DFT results

compound, space group, method, remark, DOS within ~0.2 eV of EF [states/eV per atom], average band velocity magnitude at EF [10⁵ m/s]
iron, Fm-3m, PBE, doubtful, 1.605, 3.765